| Formula | Method | Remark | Reaction enthalpy at 298 K [kJ/mol] |
|---|---|---|---|
| gas-phase reaction CH2CCHCCH → CHCCHCCH + H | optB88-vdW//PBE0-D3(BJ) | not checked against measurements | 350.8 |